Simulation summary

| Formula | Space group | System | Method | Mean relative phonon linewidth at room temperature (BTE, r2SCAN) [%] | off-diagonal share of the lattice thermal conductivity at room temperature from r2SCAN Boltzmann transport [%] |
|---|---|---|---|---|---|
| hexagonal WZnN<sub>2</sub> | #186 | temperature: 300 | Boltzmann equation in r2SCAN | 1.18 | 0.40 |